Calculated properties

low-density a-InGaZnO4 (ρ = 4.75 g/cm³), Ga atom (bonded to 4 O at 1.80 to 1.91 Å), sample 6, generated by quenching, no defect introduced
functional: HSE06 on r2SCAN geometries
remark: such values missed their lab check; a learned potential made the glass
C_Q (e²qQ/h) of ⁷¹Ga: -26.1 MHz

am-Ga2O3, Ga atom (bonded to 4 O at 1.84 to 1.87 Å), sample 1, generated by quenching, no defect introduced
functional: r2SCAN
remark: such values missed their lab check; a learned potential made the glass; the sign means little, as η is near 1
C_Q (e²qQ/h) of ⁷¹Ga: 13.0 MHz
electric-field-gradient (EFG) asymmetry η: 0.93